Computed values

At the DFT (PBEsol) level, CaMgS2 (Cmcm) shows a lowest zone-center optical phonon frequency (negative if imaginary) of 82.54 cm^-1, a mean clamped-ion dielectric constant of 4.971 and a long-wavelength index of refraction (isotropic average) of 2.229. According to DFT (PBEsol), Ta2Pd (I4/mmm) has a heat of formation of -0.24 eV atom⁻¹. According to HSE06 hybrid DFT, Ni5AuSn6 (R-3) (at 4 GPa) has an atomic volume of 17.2 A^3/atom. According to v2-sregTM, ordered NbS0.75Se1.25 (#156) (+2.4% uniaxial strain along [1-100]) has a density of states within about 0.4 eV of the Fermi energy of 0.726 states/eV per atom. According to r2SCAN+D3(BJ), Sc2SiGeSe6 (#146) (-3% biaxial strain in the (0001) plane) has an ε_⊥ (normal to the (0001) plane) of 1.846 %. According to DFT (PBEsol), Sc3NiAl5 (#189) (on the lattice of La3NiAl5) has a basal-plane ρ_e-ph at 300 K of 41.41 μΩ cm, a phonon-induced electrical resistivity in the c direction at 300 K of 66.31 μΩ cm, an electron-phonon coupling parameter of 0.282 and an electronic mean free path at T = 300 K of 6.119 nm. At the HISS level, Ca2Co3Au (#166) (+1% biaxial strain in the (10-10) plane) shows an atomic volume of 19.9 A^3/atom. According to HSE06 hybrid DFT, KTlPb2Cl6 (#146) (+3% biaxial strain in the (10-10) plane) has a calculated VBM–CBM gap of 3.84 eV.